Calculated properties

When tetragonal Mg8Mn2Si5 (I4/m, #87) is calculated with r2SCAN+rVV10, the E_f is -0.16 eV per atom.